Computed values

Crystal, Symmetry, Functional, Clamped-ion permittivity ε∞ computed with the r2SCAN functional
Zn2TeS, I-42d, DFT-r2SCAN, 6.76
Ag2Ga2TeS3, C2, DFT-r2SCAN, 7.09
Ga2SiO5, P-1, DFT-r2SCAN, 3.38
brownmillerite Sr2ScGaO5, -, DFT-r2SCAN, 3.65
Li2PtO2, Immm, DFT-r2SCAN, 4.99
Ba5Ta4O15, P-3m1, DFT-r2SCAN, 4.39
SrAl2As2O7, R-3c, DFT-r2SCAN, 2.95
Al2TiO5, Pnma, DFT-r2SCAN, 4.30
K2Mo3O10, C2/c, DFT-r2SCAN, 3.15
Cs2Se5, P212121, DFT-r2SCAN, 5.19
HgBeTe2, I-42d, DFT-r2SCAN, 9.49
GaAlSb2, P-4m2, DFT-r2SCAN, 12.54
double perovskite Ca3WO6, -, DFT-r2SCAN, 4.04
Sr2Ga2GeO7, P21, DFT-r2SCAN, 3.09
chalcopyrite-type CuPN2, -, DFT-r2SCAN, 6.07
Ga2TeSe2, I41md, DFT-r2SCAN, 6.26
LiMgVO4, Cmcm, DFT-r2SCAN, 3.43
Li3Zn2SbO6, C2/m, DFT-r2SCAN, 3.58
Sr2Si5N8, Pmn21, DFT-r2SCAN, 4.27
YBiO3, R3c, DFT-r2SCAN, 4.72
Mg2Zn3SeS4, I-4m2, DFT-r2SCAN, 4.81
Ba3Al3N5, P-1, DFT-r2SCAN, 5.68
Ca3Ti2O7, Cmc21, DFT-r2SCAN, 4.88
Ag2HfTe3, C2/m, DFT-r2SCAN, 11.18